## Be₂Sn₂AsP₃ [C2]
r2SCAN+rVV10 results
formation enthalpy: -0.28 eV atom⁻¹

## Pr₂Ir₃Ge₅ [Ibam]
r2SCAN meta-GGA results
formation enthalpy: -0.81 eV atom⁻¹

## GdSiI [P3̄m1]
r2SCAN+rVV10 results
formation enthalpy: -1.16 eV atom⁻¹

## Mg₁₆OS₁₅ [I4̄3m]
r2SCANh results
formation enthalpy: -1.72 eV atom⁻¹

## Li₂In₃SbO₈ [R3̄m]
r2SCAN meta-GGA results
formation enthalpy: -1.86 eV atom⁻¹

## Na₂CoGaO₄ [R3̄m]
r2SCAN+U results
formation enthalpy: -1.82 eV atom⁻¹

## Pt2TiSi [Pnma]
r2SCAN meta-GGA results
formation enthalpy: -0.92 eV atom⁻¹

## TlDy₆S₄ [C2/m]
r2SCAN meta-GGA results
formation enthalpy: -1.71 eV atom⁻¹

## KYHgSe3 [Cmcm]
r2SCAN+rVV10 results
formation enthalpy: -1.42 eV atom⁻¹

## Ba₅Au₂O₈ [I4/mmm]
r2SCAN+rVV10 results
formation enthalpy: -2.19 eV atom⁻¹

## PrNi₃Ge₂ [P6/mmm]
r2SCAN meta-GGA results
formation enthalpy: -0.48 eV atom⁻¹

## AgIn2SbTe2 [Cm], no spin
r2SCAN+rVV10 results
formation enthalpy: -0.27 eV atom⁻¹